According to r2SCAN, a neutral Si-on-Pd antisite in Ti2PdSi2 [C2/m] (30-atom cell) has a mean outward shift of the defect site's first shell of neighbours of 0.010 Å and a largest shift of a host atom of 0.175 Å.

At the r2SCAN level, a neutral missing Mo atom in W3MoGe4Si4 [No. 99] (cell size N_atoms = 48) shows a mean outward shift of the defect site's first shell of neighbours of -0.042 Å and a largest shift of a host atom of 0.083 Å.

According to r2SCAN, a neutral missing Pt atom in W2Ir9Pt [No. 123] (cell size N_atoms = 48) has a mean outward shift of the defect site's first shell of neighbours of -0.029 Å and a largest shift of a host atom of 0.047 Å.

According to r2SCAN, a neutral Hf antisite on the vanadium site (site 2 of 2) in HfV6Ga6 [No. 71] (cell size N_atoms = 26) has a mean outward shift of the defect site's first shell of neighbours of 0.088 Å and a largest shift of a host atom of 0.192 Å.

According to r2SCAN, a neutral Zr-on-In antisite in ScZr9In2 [P4/mmm] (24-atom cell) has a mean outward shift of the defect site's first shell of neighbours of -0.003 Å and a largest shift of a host atom of 0.059 Å.

At the r2SCAN level, a neutral missing Sc atom in ScInN2 [No. 115] (cell size N_atoms = 32) shows a mean outward shift of the defect site's first shell of neighbours of 0.273 Å and a largest shift of a host atom of 0.277 Å.

According to r2SCAN+rVV10, a neutral missing Tl atom (next to 3 Cl and 1 S) in Tl3SCl [No. 12] (cell size N_atoms = 30) has a mean outward shift of the defect site's first shell of neighbours of 0.131 Å and a largest shift of a host atom of 0.364 Å.

At the r2SCAN level, a neutral missing As atom in Al4P2AsSb [No. 38] (cell size N_atoms = 32) shows a mean outward shift of the defect site's first shell of neighbours of -0.112 Å and a largest shift of a host atom of 0.311 Å.

According to r2SCAN, a neutral Ta antisite on the Ru site in Ta3NbW2Ru2 [No. 25] (cell size N_atoms = 32) has a mean outward shift of the defect site's first shell of neighbours of 0.023 Å and a largest shift of a host atom of 0.029 Å.

At the r2SCAN level, a neutral Nb vacancy in HfTa2Nb2 [R-3m] (35-atom cell) shows a mean outward shift of the defect site's first shell of neighbours of -0.228 Å and a largest shift of a host atom of 0.697 Å.

According to r2SCAN, a neutral missing Zr atom (site 1 of 3) in Zr5TaZn4 [No. 123] (cell size N_atoms = 40) has a mean outward shift of the defect site's first shell of neighbours of -0.136 Å and a largest shift of a host atom of 0.244 Å.

According to r2SCAN, a neutral Si-on-Co antisite in CoIrSi4 [P4/mmm] (24-atom cell) has a mean outward shift of the defect site's first shell of neighbours of 0.171 Å and a largest shift of a host atom of 0.171 Å.

At the r2SCAN level, a neutral missing Ga atom (5-fold site) in LaRhGa6 [No. 123] (cell size N_atoms = 32) shows a mean outward shift of the defect site's first shell of neighbours of -0.163 Å and a largest shift of a host atom of 0.310 Å.

At the r2SCAN level, a neutral missing Y atom (5-fold site) in YC [No. 12] (cell size N_atoms = 24) shows a mean outward shift of the defect site's first shell of neighbours of 0.094 Å and a largest shift of a host atom of 0.146 Å.

At the r2SCAN level, a neutral Au vacancy (site 1 of 3) in PtAu3 [Pmm2] (32-atom cell) shows a mean outward shift of the defect site's first shell of neighbours of -0.056 Å and a largest shift of a host atom of 0.139 Å.

At the PBEsol level, a neutral Te vacancy (site 4 of 4) in Cd4ZnSeTe4 [Cm] (30-atom cell) shows a mean outward shift of the defect site's first shell of neighbours of -0.449 Å and a largest shift of a host atom of 0.862 Å.

At the r2SCAN level, a neutral Ta antisite on the Al site (site 1 of 2) in Al2TaNbO8 [No. 5] (cell size N_atoms = 24) shows a mean outward shift of the defect site's first shell of neighbours of 0.094 Å and a largest shift of a host atom of 0.177 Å.

According to PBEsol, a neutral Cu-on-Mn antisite in MnCu3Te4 [P-43m] (32-atom cell) has a mean outward shift of the defect site's first shell of neighbours of 0.003 Å and a largest shift of a host atom of 0.069 Å.

According to r2SCAN, a neutral Ag antisite on the Pt site (next to 2 Ag, 2 Hf and 8 Pt) in HfPt6Ag [No. 123] (cell size N_atoms = 32) has a mean outward shift of the defect site's first shell of neighbours of 0.010 Å and a largest shift of a host atom of 0.051 Å.

At the r2SCAN level, a neutral Fe antisite on the Sn site in Hf2Fe3Sn [No. 194] (cell size N_atoms = 36) shows a mean outward shift of the defect site's first shell of neighbours of -0.105 Å and a largest shift of a host atom of 0.105 Å.

According to r2SCAN, a neutral Si antisite on the Sn site in SnSi3 [No. 59] (cell size N_atoms = 32) has a mean outward shift of the defect site's first shell of neighbours of -0.170 Å and a largest shift of a host atom of 0.170 Å.

At the r2SCAN level, a neutral missing As atom (site 2 of 2) in Ga3NAs2 [No. 20] (cell size N_atoms = 24) shows a mean outward shift of the defect site's first shell of neighbours of -0.175 Å and a largest shift of a host atom of 0.566 Å.

According to r2SCAN, a neutral La vacancy (site 2 of 2) in CaLa3Te4 [P63/mmc] (64-atom cell) has a mean outward shift of the defect site's first shell of neighbours of -0.036 Å and a largest shift of a host atom of 0.094 Å.

At the r2SCAN level, a neutral missing Fe atom (13-fold site) in Fe6BSi2 [No. 157] (cell size N_atoms = 27) shows a mean outward shift of the defect site's first shell of neighbours of -0.039 Å and a largest shift of a host atom of 0.108 Å.